Within DFT-r2SCAN, an O atom (bonded to 2 Ga and 1 Zn; 3.73 Å from the defect) at interstitial H (charge -1; as a hydroxyl; nearest metals Ga at 2.5 Å, Ga at 2.5 Å, Zn at 2.6 Å, Zn at 2.7 Å and Ga at 3.1 Å) in amorphous Ga-Zn oxide (Ga:Zn = 2:1) (remark: not checked against measurements; a learned potential made the glass; metals trap two of the electrons, and in HSE06 such forms are almost never as stable as charge +1; includes a lasting rearrangement of the glass; without the cell's charged background, about 0.2 eV higher per unit of positive charge; with the core hole its sign may differ) is found to have an initial-state ΔBE(O 1s) vs. the O mean in the defect-free film of -0.30 eV and a ΔE_B(O 1s, initial state) with respect to the same site in the defect-free cell of 0.03 eV.
An O atom (neighbours Ga at 1.88 Å (which has 4 O), Ga at 1.95 Å (5 O), Zn at 2.03 Å (4 O), In at 2.14 Å (5 O)) in amorphous InGaZnO₄ (a-InGaZnO₄) (defect-free, quenched sample 8) was studied in DFT-r2SCAN (remark: not checked against measurements; a learned potential made the glass), where its initial-state ΔBE(O 1s) vs. the O mean in the defect-free film equals 0.99 eV.
Within DFT-r2SCAN, an O atom (bonded to 2 In and 1 Zn; 3.27 Å from the defect) at interstitial H (charge +1; as a hydroxyl; nearest metals In at 2.5 Å, In at 2.7 Å, In at 2.7 Å, Zn at 2.8 Å and Zn at 3.0 Å) in amorphous In-Ga-Zn-O (In:Ga:Zn = 5:1:6) (remark: not checked against measurements; a learned potential made the glass; without the cell's charged background, about 0.2 eV higher per unit of positive charge; with the core hole its sign may differ) is found to have an initial-state ΔBE(O 1s) vs. the O mean in the defect-free film of -0.19 eV and a ΔE_B(O 1s, initial state) with respect to the same site in the defect-free cell of 0.01 eV.
Within DFT-r2SCAN, an O atom (neighbours Ga at 1.87 Å (which has 3 O), Ga at 1.87 Å (4 O), Ga at 1.94 Å (5 O); 2.42 Å from the defect) at an O vacancy (charge 0; the missing O was bonded to 3 Ga; nearest metals Ga at 1.3 Å, Ga at 1.7 Å, Ga at 3.0 Å, Ga at 3.2 Å and Ga at 3.3 Å) in amorphous Ga₂O₃ (a-Ga₂O₃) (remark: not checked against measurements; a learned potential made the glass; includes a lasting rearrangement of the glass; with the core hole its sign may differ) is found to have an initial-state ΔBE(O 1s) vs. the O mean in the defect-free film of 0.66 eV and a ΔE_B(O 1s, initial state) with respect to the same site in the defect-free cell of 0.70 eV.
Within DFT-r2SCAN, an O atom (bonded to 1 In, 2 Ga and 1 Zn; 3.90 Å from the defect) at interstitial H (charge -1; as H on metal; nearest metals Zn at 1.6 Å, In at 2.0 Å, In at 3.3 Å, Ga at 3.4 Å and In at 3.6 Å) in amorphous In-Ga-Zn-O (In:Ga:Zn = 2:2:1) (remark: not checked against measurements; a learned potential made the glass; usually not the lowest form at this charge; includes a lasting rearrangement of the glass; without the cell's charged background, about 0.2 eV higher per unit of positive charge; with the core hole its sign may differ) is found to have an initial-state ΔBE(O 1s) vs. the O mean in the defect-free film of -0.29 eV and a ΔE_B(O 1s, initial state) with respect to the same site in the defect-free cell of -0.31 eV.
An O atom (bonded to 1 In, 1 Ga and 1 Zn; 3.18 Å from the defect) at interstitial H (charge -1; as a hydroxyl; nearest metals Ga at 2.5 Å, Zn at 2.8 Å, In at 2.9 Å, Ga at 3.0 Å and Zn at 3.3 Å) in amorphous In-Ga-Zn-O (In:Ga:Zn = 1:1:2) was studied in DFT-r2SCAN (remark: not checked against measurements; a learned potential made the glass; metals trap two of the electrons, and in HSE06 such forms are almost never as stable as charge +1; includes a lasting rearrangement of the glass; without the cell's charged background, about 0.2 eV higher per unit of positive charge; with the core hole its sign may differ), where its initial-state ΔBE(O 1s) vs. the O mean in the defect-free film equals -0.47 eV and its ΔE_B(O 1s, initial state) with respect to the same site in the defect-free cell equals 0.10 eV.
Within DFT-r2SCAN, an O atom (bonded to 3 Ga; 4.00 Å from the defect) at interstitial H (charge -1; as H on metal; nearest metals Zn at 1.7 Å, Ga at 1.7 Å, Zn at 3.1 Å, Ga at 3.2 Å and Zn at 3.2 Å) in amorphous Ga-Zn-O with Ga:Zn = 5:1 (remark: not checked against measurements; a learned potential made the glass; usually not the lowest form at this charge; includes a lasting rearrangement of the glass; without the cell's charged background, about 0.2 eV higher per unit of positive charge; with the core hole its sign may differ) is found to have an initial-state ΔBE(O 1s) vs. the O mean in the defect-free film of 0.52 eV and a ΔE_B(O 1s, initial state) with respect to the same site in the defect-free cell of -0.05 eV.
Within DFT-r2SCAN, an O atom (bonded to 3 In and 1 Zn; 2.84 Å from the defect) at an O vacancy (charge 0; the missing O was bonded to 4 In; nearest metals In at 1.7 Å, In at 1.9 Å, In at 2.4 Å, In at 2.7 Å and In at 3.6 Å) in amorphous In-Ga-Zn-O (In:Ga:Zn = 2:1:1) (remark: not checked against measurements; a learned potential made the glass; with the core hole its sign may differ) is found to have an initial-state ΔBE(O 1s) vs. the O mean in the defect-free film of 0.46 eV and a ΔE_B(O 1s, initial state) with respect to the same site in the defect-free cell of 0.20 eV.
Within DFT-r2SCAN, an O atom (bonded to 1 Ga and 3 Zn; 2.93 Å from the defect) at interstitial H (charge -1; as a hydroxyl; nearest metals Zn at 2.4 Å, Ga at 2.5 Å, Zn at 2.5 Å, Zn at 2.5 Å and Ga at 3.0 Å) in amorphous Ga-Zn oxide (Ga:Zn = 1:2) (remark: not checked against measurements; a learned potential made the glass; metals trap two of the electrons, and in HSE06 such forms are almost never as stable as charge +1; without the cell's charged background, about 0.2 eV higher per unit of positive charge; with the core hole its sign may differ) is found to have an initial-state ΔBE(O 1s) vs. the O mean in the defect-free film of -0.45 eV and a ΔE_B(O 1s, initial state) with respect to the same site in the defect-free cell of -0.01 eV.
Within DFT-r2SCAN, an O atom (bonded to 2 In and 2 Zn; 2.85 Å from the defect) at an O vacancy holding one H (charge -1; as H on metal; the missing O was bonded to 3 In and 1 Zn; nearest metals Ga at 1.7 Å, In at 1.7 Å, In at 2.5 Å, In at 2.9 Å and Zn at 3.2 Å) in amorphous In-Ga-Zn-O (In:Ga:Zn = 4:1:1) (remark: not checked against measurements; a learned potential made the glass; metals trap two of the electrons, and in HSE06 such forms are almost never as stable as charge +1; without the cell's charged background, about 0.2 eV higher per unit of positive charge; with the core hole its sign may differ) is found to have an initial-state ΔBE(O 1s) vs. the O mean in the defect-free film of -0.24 eV and a ΔE_B(O 1s, initial state) with respect to the same site in the defect-free cell of -0.07 eV.
Within DFT-r2SCAN, an O atom (bonded to 2 In and 1 Ga; 3.01 Å from the defect) at interstitial H (charge +1; as a hydroxyl; nearest metals Ga at 2.4 Å, Ga at 2.7 Å, In at 2.8 Å, Ga at 3.1 Å and Ga at 3.4 Å) in amorphous In-Ga-Zn-O (In:Ga:Zn = 3:2:1) (remark: not checked against measurements; a learned potential made the glass; without the cell's charged background, about 0.2 eV higher per unit of positive charge; with the core hole its sign may differ) is found to have an initial-state ΔBE(O 1s) vs. the O mean in the defect-free film of 0.07 eV and a ΔE_B(O 1s, initial state) with respect to the same site in the defect-free cell of 0.18 eV.
Within DFT-r2SCAN, an O atom (bonded to 2 In, 1 Ga and 1 Zn; 3.26 Å from the defect) at an O vacancy (charge 0; the missing O was bonded to 3 In and 1 Zn; nearest metals Zn at 1.8 Å, In at 2.1 Å, In at 2.6 Å, In at 2.7 Å and Ga at 3.1 Å) in amorphous In-Ga-Zn oxide (In:Ga:Zn = 4:2:3) (remark: not checked against measurements; a learned potential made the glass; with the core hole its sign may differ) is found to have an initial-state ΔBE(O 1s) vs. the O mean in the defect-free film of 0.61 eV and a ΔE_B(O 1s, initial state) with respect to the same site in the defect-free cell of 0.17 eV.
An O atom (bonded to 4 In; 3.49 Å from the defect) at an O vacancy holding two H (charge +2; as one H on metal and a hydroxyl; the missing O was bonded to 3 In; nearest metals In at 1.8 Å, In at 2.5 Å, In at 2.7 Å, Zn at 3.3 Å and In at 3.5 Å) in amorphous In-Ga-Zn oxide (In:Ga:Zn = 3:1:1) was studied in DFT-r2SCAN (remark: not checked against measurements; a learned potential made the glass; without the cell's charged background, about 0.2 eV higher per unit of positive charge; with the core hole its sign may differ), where its initial-state ΔBE(O 1s) vs. the O mean in the defect-free film equals 0.38 eV and its ΔE_B(O 1s, initial state) with respect to the same site in the defect-free cell equals -0.12 eV.
An O atom (bonded to 1 In and 3 Zn; 3.28 Å from the defect) at an O vacancy (charge 0; the missing O was bonded to 3 In; nearest metals In at 1.4 Å, In at 2.1 Å, In at 2.4 Å, In at 3.3 Å and In at 3.3 Å) in amorphous In-Zn-O with In:Zn = 2:1 was studied in DFT-r2SCAN (remark: not checked against measurements; a learned potential made the glass; with the core hole its sign may differ), where its initial-state ΔBE(O 1s) vs. the O mean in the defect-free film equals 0.32 eV and its ΔE_B(O 1s, initial state) with respect to the same site in the defect-free cell equals 0.09 eV.
An O atom (bonded to 4 In; 2.91 Å from the defect) at interstitial H (charge -1; as a hydroxyl; nearest metals In at 2.6 Å, In at 2.6 Å, In at 2.6 Å, In at 2.8 Å and In at 3.1 Å) in amorphous In-Ga-O with In:Ga = 3:1 was studied in DFT-r2SCAN (remark: not checked against measurements; a learned potential made the glass; it may ionize in a larger cell; metals trap two of the electrons, and in HSE06 such forms are almost never as stable as charge +1; includes a lasting rearrangement of the glass; without the cell's charged background, about 0.2 eV higher per unit of positive charge; with the core hole its sign may differ), where its initial-state ΔBE(O 1s) vs. the O mean in the defect-free film equals -0.33 eV and its ΔE_B(O 1s, initial state) with respect to the same site in the defect-free cell equals -0.24 eV.
An O atom (bonded to 3 In and 1 Zn; 2.80 Å from the defect) at an O vacancy holding one H (charge +1; as H on metal; the missing O was bonded to 3 In and 1 Zn; nearest metals In at 2.0 Å, In at 2.2 Å, Zn at 2.2 Å, In at 2.7 Å and In at 3.5 Å) in amorphous In-Ga-Zn-O (In:Ga:Zn = 5:1:3) was studied in DFT-r2SCAN (remark: not checked against measurements; a learned potential made the glass; without the cell's charged background, about 0.2 eV higher per unit of positive charge; with the core hole its sign may differ), where its initial-state ΔBE(O 1s) vs. the O mean in the defect-free film equals 0.32 eV and its ΔE_B(O 1s, initial state) with respect to the same site in the defect-free cell equals 0.24 eV.